Task: estimate the rev-vdW-DF2//r2SCAN+rVV10 result for the reaction OctPO3H2 → C8H18O3P* + H* (by O-H scission; OctPO3H2 = octylphosphonic acid) on a-HfO₂ (6.7 OH/nm²) (simulation cell cross-section 2.39 nm²) (remark: r2SCAN+rVV10 missed its lab check on barriers; a lower path may exist; one patch of a glass that a learned potential made).
Answer: activation energy Ea referenced to the adsorbed state 0.04 eV and TS energy relative to separated reactants -2.01 eV

Q: What does r2SCAN+rVV10 give for the reaction Hf(OtBu)4 → Hf(OtBu)3* + OtBu* (Hf(OtBu)4 = tetrakis(tert-butoxo)hafnium) on bare TiN(100) (1.78 nm² cell) (remark: this method missed its lab check on barriers; crowded by its periodic images)?
A: The activation energy Ea referenced to the adsorbed state is 1.93 eV and the TS energy relative to separated reactants is -1.79 eV.